Simulation summary

1. ferroelectric lithium tantalate [#161]: SevenNet-l3i5 (machine-learned potential) bulk modulus B_0 120 GPa; vs experimental value: bulk modulus = 125.9 GPa (single crystal, 298 K, constant E, Reuss value from measured single-crystal elastic constants)